Calculated properties

(0001)-oriented hexagonal Al₂GeC surface in P6₃/mmc, hexagonal by r2SCAN => work function 5.50 eV
cubic ScTaRu₂ in Fm-3m, cubic by r2SCAN => energy of formation -0.68 eV per atom
(210)-oriented orthorhombic HfW₂O₆ surface in Pbcn, orthorhombic by r2SCAN (remark: perhaps lowered by a distortion) => surface energy 0.90 J/m²
(001)-oriented monoclinic Li₂P₂Se₆ surface in C2/m, monoclinic by r²SCAN+rVV10 => surface energy 0.14 J/m²
trigonal Rh₂AlGe₂ in P-3m1, trigonal by r2SCAN => net moment 0.00 μB per atom
monoclinic Cr₂Ti₂O₇ in P2₁/c, monoclinic by r²SCAN+U => shear modulus 104 GPa, Young's modulus 268 GPa
triclinic BiGe₇O₁₅F in P1, triclinic by HSE06 => volume 17.2 Å³ per atom
monoclinic CuTi₂₇N₂₁ in Cm, monoclinic by r2SCAN => net moment 0.00 μB per atom
Ga3GeS4 in P3m1, (0001) surface, slab: large by RPBE => adsorption energy of OOH by RPBE 4.73 eV
Sc2ZrN2 in R-3m, (01-18) surface by r²SCAN+rVV10 => work function 2.60 eV
tetragonal Lu₂Zr₅O₁₃ in I-4m2, tetragonal by r²SCAN+rVV10 => bulk modulus 187 GPa
(0001)-oriented hexagonal Ti₄Ta₂Ga₃C₄ surface in P-6m2, hexagonal by r2SCAN => surface energy 1.24 J/m²
tetragonal Ca₂TaSbO₇ in P-4m2, tetragonal by HSE06 => calculated least direct gap 2.64 eV
trigonal S in P3₂21, trigonal by r²SCAN+rVV10 => binding energy of a hydrogen-like donor 421.0 meV, orbital radius of a hydrogen-like donor 3.2 Å, static permittivity that screens a point charge 5.3
monoclinic Co₂Ge₃Te in P2₁/c, monoclinic by r2SCAN => volume 17.3 Å³ per atom
Cd2AlTaO6 in R3, neutral O vacancy by r2SCAN => change of the net moment by a vacancy 0.00 μB
Li2Pt2Ti2O9 in P-3c1 by r2SCAN => calculated least direct gap 2.34 eV
hexagonal FrMgSb in P6₃/mmc, hexagonal by r2SCAN => volume 42.5 Å³ per atom
(010)-oriented orthorhombic La₂Cu₂Pb surface in Cmmm, orthorhombic by r2SCAN => work function 4.18 eV
TiWO4 in I41md by r2SCAN => largest atomic moment 0.61 μB, magnetisation 0.00 T, size of the spin polarisation at Fermi level 0.00 %, lead of parallel spins over the best other order -28 meV per magnetic atom
Au2Ti4N3 in R-3m by r2SCAN => volume 12.1 Å³ per atom
spinel ZnGa2O4 in Fd-3m by r²SCAN+rVV10 => net moment 0.00 μB per atom
tetragonal La₂GeTe in P4₂/mmc, tetragonal by r²SCAN+rVV10 => net moment 0.00 μB per atom
monoclinic CaSmHf₈C₃N₇ in P2/m, monoclinic by r2SCAN => density 11.66 g/cm³, energy above competing phases 10 meV/atom, states at Fermi level 0.18 per eV per atom
orthorhombic FrRu₂P₂ in Amm2, orthorhombic by r2SCAN => elongation of the equilibrium shape 1, flatness of the equilibrium shape 5.61, share of the equilibrium shape on its main form of face 72 %, mean surface energy of the equilibrium shape 0.42 J/m², formation energy of a 5 nm particle -0.516 eV per atom, sphericity of the equilibrium shape 0.59
SnB4O7 in Pmn21 by r2SCAN => bulk modulus 146 GPa
KCuO2 in Cmcm by r2SCAN => energy of formation -1.16 eV per atom
NaLiY2C2 in I4/mmm by r2SCAN => density 3.14 g/cm³, energy above competing phases 332 meV/atom, cohesive energy 4.33 eV/atom
monoclinic PbLa₈Ta₃O₂₁ in C2/m, monoclinic by r²SCANh => calculated band gap with spin-orbit coupling 2.33 eV, density 7.40 g/cm³, energy above competing phases 28 meV/atom
trigonal CsGa₃Th₃Te₃ in P-31m, trigonal by r²SCAN+rVV10 => bulk modulus 41 GPa
orthorhombic Ni₃GeSi₅ in Cmce, orthorhombic by r2SCAN => net moment 0.00 μB per atom
monoclinic YInS₂ in C2/m, monoclinic by HSE06 => calculated band gap 1.13 eV